r²SCAN+rVV10 with HSE06 band edges run on ordered Mg0.5Zn0.5Se [No. 115], Pt_Zn, chemically ordered alloy, elemental reservoirs (Δμi = 0 for all species) (remark: not checked against measurements) finished: formation energy (EF = Eg/2) = 3.06 eV, equilibrium charge state for a mid-gap Fermi level = 0.00 e
rev-vdW-DF2 with HSE06 band edges run on yttrium aluminum garnet (Y3Al5O12), Fe_i, chemical potentials referenced to the elemental phases (remark: a lower state may be missing; not checked against measurements) finished: formation energy (EF = Eg/2) = 4.32 eV, equilibrium charge state for a mid-gap Fermi level = 2 e